Computed values

## Zr2TcRu (space group Fm-3m)
r²SCAN results
V/N: 17.4 A^3/atom

## VCr2C2 (space group Cmcm), spin-paired calculation
r2SCAN+rVV10 results
calculated band gap: 0.00 eV

## Ba2CuWO6 (space group I4/mmm), neutral O vacancy
r²SCAN results
vacancy-induced change in total magnetic moment: 0.77 μB

## Ba8IrO2 (space group C2/m)
r2SCAN+rVV10 results
density: 4.14 g/cm³
ΔE vs. competing phases: 54 meV atom⁻¹
cohesion energy: 3.90 eV atom⁻¹
density of states at the Fermi level: 0.51 per eV per atom

## Si4Se3 (space group Pmmn)
r²SCAN results
ΔEf: -0.26 eV atom⁻¹

## Hf3Pd3Al2 (space group Cmcm)
r²SCAN results
V/N: 17.8 A^3/atom

## GaAs
a fit to the RPA's screening (on r2SCAN's bands) results
inverse screening radius: 1.21 Å⁻¹

## AgPdO2 (space group P2/m)
r²SCAN results
density: 7.75 g/cm³
ΔE vs. competing phases: -27 meV atom⁻¹
cohesion energy: 3.59 eV atom⁻¹

## Au2O (space group Pn-3m)
r²SCAN results
total magnetic moment per atom: 0.00 μB per atom

## Cu2CdSnTe4(110) (space group I-42m)
r²SCAN results
remark: may be polar
surface formation energy: 0.38 J/m²

## HfCd7Sn8Sb8As8 (space group P1)
r2SCAN+rVV10 results
largest atom-resolved magnetic moment: 0.32 μB
magnetic polarization J: 0.00 T
absolute value of the spin polarization at EF: 0.00 %
ferromagnetic stabilization energy relative to the lowest competing magnetic order: -17 meV per magnetic atom

## Th5Pb3 (space group P63/mcm)
r²SCAN results
surface energy for the energetically favored orientation and termination: 0.96 J/m²
work function Φ for the most stable facet and termination: 3.54 eV